Simulation summary

Hf2CoIr (space group P4/mmm) by r²SCAN -> mean interband ε2 from 800 to 2500 nm 23
tetragonal CrPd3Pt4 (space group No. 139) by r²SCAN -> mean interband ε2 from 800 to 2500 nm 68
monoclinic TaPd2Te3 (space group No. 11) by r2SCAN+rVV10 -> mean interband ε2 from 800 to 2500 nm 14
orthorhombic La2IrAg (space group No. 62) by r²SCAN -> mean interband ε2 from 800 to 2500 nm 32
orthorhombic ScIrSi2 (space group No. 62) by r²SCAN -> mean interband ε2 from 800 to 2500 nm 16
orthorhombic Ca2Fe2Co3C4 (space group No. 69) by r²SCAN -> mean interband ε2 from 800 to 2500 nm 22
monoclinic Hf2Bi (space group No. 12) by r²SCAN -> mean interband ε2 from 800 to 2500 nm 22
rhombohedral HfTi4Ta3N8 (space group No. 166) by r²SCAN -> mean interband ε2 from 800 to 2500 nm 15
monoclinic MgAg8Au2 (space group No. 12) by r²SCAN -> mean interband ε2 from 800 to 2500 nm 27
FeCrN2 (space group I-42d) by r²SCAN -> mean interband ε2 from 800 to 2500 nm 19
BaIrSn (space group P21/c) by r²SCAN -> mean interband ε2 from 800 to 2500 nm 23
hexagonal NaTi3Bi5 (space group No. 191) by r2SCAN+rVV10 -> mean interband ε2 from 800 to 2500 nm 23
tetragonal Ru2TaGe (space group No. 139) by r²SCAN -> mean interband ε2 from 800 to 2500 nm 11
orthorhombic TlBa3I2 (space group No. 71) by r2SCAN+rVV10 -> mean interband ε2 from 800 to 2500 nm 9.6
rhombohedral Sr3Pt8In (space group No. 160) by r²SCAN -> mean interband ε2 from 800 to 2500 nm 35
orthorhombic Mg4In3Bi4 (space group No. 71) by r2SCAN+rVV10 -> mean interband ε2 from 800 to 2500 nm 37
tetragonal Y4TiCo5 (space group No. 123) by r²SCAN -> mean interband ε2 from 800 to 2500 nm 13
orthorhombic BaPt5Ge3 (space group No. 63) by r²SCAN -> mean interband ε2 from 800 to 2500 nm 31
ZrPt2 (space group Pnma) by r²SCAN -> mean interband ε2 from 800 to 2500 nm 36
LaPtP (space group I41md) by r²SCAN -> mean interband ε2 from 800 to 2500 nm 15
RhIr2Pt (space group P4mm) by r²SCAN -> mean interband ε2 from 800 to 2500 nm 94
tetragonal Y2Cu3InGa4 (space group No. 115) by r²SCAN -> mean interband ε2 from 800 to 2500 nm 28
tetragonal ScMg4Au5 (space group No. 123) by r²SCAN -> mean interband ε2 from 800 to 2500 nm 39
Y3Ga4Al2 (space group C2/m) by r²SCAN -> mean interband ε2 from 800 to 2500 nm 13